orthorhombic Zr₂Nb₃CN₄ (space group #71); WC; density of states within about 0.2 eV of the Fermi energy: 0.403 states/eV per atom
delta-TiH₂ (space group #225), at 4.5 GPa; WC; density of states within about 0.2 eV of the Fermi energy: 0.565 states/eV per atom; mean Fermi velocity ⟨v_F⟩: 1.943 10⁵ m/s; Drude ħω_p (rms average over x, y and z): 2.937 eV; direction-averaged ρλ: 10.70 10⁻¹⁶ Ω m²
orthorhombic PtGe, sheared by +3.6% between the [001] and [100] axes; optB88-vdW; density of states within about 0.2 eV of the Fermi energy: 0.260 states/eV per atom
cubic LiPdGa₂ intermetallic (space group #225); r²SCAN; density of states within about 0.2 eV of the Fermi energy: 0.210 states/eV per atom; mean Fermi velocity ⟨v_F⟩: 11.31 10⁵ m/s
NiAs-type ScTe; SCAN; density of states within about 0.2 eV of the Fermi energy: 0.759 states/eV per atom; mean Fermi velocity ⟨v_F⟩: 3.131 10⁵ m/s
orthorhombic hafnium nickel germanide (HfNiGe₂) (space group #31), +2.4% uniaxial strain parallel to [001]; GGA-PBEsol; density of states within about 0.2 eV of the Fermi energy: 0.406 states/eV per atom; strain energy: 4.266 meV per atom; uniaxial tensile stress (negative in compression): 3.676 GPa
B2 ScAl (space group Pm-3m); GGA-PBEsol; density of states within about 0.2 eV of the Fermi energy: 0.408 states/eV per atom; mean Fermi velocity ⟨v_F⟩: 4.488 10⁵ m/s; Drude ħω_p (rms average over x, y and z): 3.481 eV; direction-averaged ρλ: 20.06 10⁻¹⁶ Ω m²
orthorhombic titanium tantalum niobium nitride (TiTaNbN₃) (space group #44), uniaxial strain ∥ [010]: +1%, transverse dimensions constant; GGA-PBEsol; density of states within about 0.2 eV of the Fermi energy: 0.407 states/eV per atom; strain energy: 2.270 meV per atom; uniaxial tensile stress (negative in compression): 7.003 GPa
tetragonal barium vanadium chromium oxide (Ba₂VCrO₆) (space group #123); r²SCAN; density of states within about 0.2 eV of the Fermi energy: 0.286 states/eV per atom; spin polarisation in the vicinity of the Fermi level: 87.46 %; highest spin moment of any atom: 2.067 μB
orthorhombic ZrMoNi₆ intermetallic (space group #25); GGA-PBE; density of states within about 0.2 eV of the Fermi energy: 0.817 states/eV per atom
AlB3N2Sb2 (space group Pmm2); WC; density of states within about 0.2 eV of the Fermi energy: 0.110 states/eV per atom
monoclinic Fe₂CoNi intermetallic (space group #10), biaxially strained by -2.4% in the (100) plane; LDA; density of states within about 0.2 eV of the Fermi energy: 1.143 states/eV per atom; spin polarisation in the vicinity of the Fermi level: -57.39 %; highest spin moment of any atom: 2.486 μB
rhombohedral TiMoCSi (space group #160), sheared by +2.4% between the [112̄0] and [11̄00] axes; GGA-PBEsol; density of states within about 0.2 eV of the Fermi energy: 0.776 states/eV per atom; mean Fermi velocity ⟨v_F⟩: 3.543 10⁵ m/s; strain energy: 1.554 meV per atom; shear stress component: 1.660 GPa
YScPb (space group I4/mmm), -2.25% biaxial strain in the (001) plane; LDA; density of states within about 0.2 eV of the Fermi energy: 1.448 states/eV per atom
molybdenum rhenium sulfide (MoReS₄), isolated sheet; GGA-PBEsol; density of states within about 0.2 eV of the Fermi energy: 0.563 states/eV per atom
cubic cobalt germanide (CoGe) (space group #216); GGA-PBE; density of states within about 0.2 eV of the Fermi energy: 0.671 states/eV per atom; mean Fermi velocity ⟨v_F⟩: 4.829 10⁵ m/s; energy per atom referenced to the P213 structure: 694.7 meV per atom
Al3RhN (space group Pm-3m); r²SCAN; density of states within about 0.2 eV of the Fermi energy: 0.256 states/eV per atom
rhombohedral molybdenum nitride (Mo₂N) (space group #166); r²SCAN+rVV10; density of states within about 0.2 eV of the Fermi energy: 0.536 states/eV per atom; mean Fermi velocity ⟨v_F⟩: 4.087 10⁵ m/s
rhombohedral InAlNSb (space group #160), -0.75% uniaxial strain parallel to [11̄00]; GGA-PBEsol; density of states within about 0.2 eV of the Fermi energy: 0.247 states/eV per atom
monoclinic CoAgCu₂ intermetallic (space group #3); PW91; density of states within about 0.2 eV of the Fermi energy: 0.832 states/eV per atom; spin polarisation in the vicinity of the Fermi level: -60.36 %; highest spin moment of any atom: 1.495 μB
AgCu2Au (space group P3m1), +2.4% biaxial strain in the (10-10) plane; GGA-PBEsol; density of states within about 0.2 eV of the Fermi energy: 0.304 states/eV per atom; mean Fermi velocity ⟨v_F⟩: 11.00 10⁵ m/s
tetragonal lead hafnium tantalum oxide (Pb₂HfTaO₆) (space group #123), biaxially strained by +0.5% in the (001) plane; GGA-PBE; density of states within about 0.2 eV of the Fermi energy: 0.328 states/eV per atom
L10 NiFe (space group P4/mmm), +0.5% uniaxial strain along [100]; TPSS; density of states within about 0.2 eV of the Fermi energy: 0.609 states/eV per atom; mean Fermi velocity ⟨v_F⟩: 4.878 10⁵ m/s; spin polarisation in the vicinity of the Fermi level: -38.04 %; highest spin moment of any atom: 2.590 μB [measured: unstrained Fe0.5Ni0.5 (alloy, Fm-3m): ordered moment = 2.54 μB (single crystal, for Fe, 300 K, disordered, neutron scattering)]
Ta2Se3S, sheet; MS2; density of states within about 0.2 eV of the Fermi energy: 0.695 states/eV per atom